Simulation summary

Q: What does rev-vdW-DF2 give for the band of the scissor of SiH2 bonded to Si (mixed with the scissor of SiH2 bonded to two Si; one mode per cell) at the reacting site after the step Si2H6(g) → Si2H5* + H* (at the two atoms of one dimer (bare Si and bare Si)) on clean Si(001)-2×1 (2.4 nm² cell) (remark: not checked against measurements; the product may have lower forms)?
A: The IR intensity per cell with the field normal to the surface is 1.6 km/mol.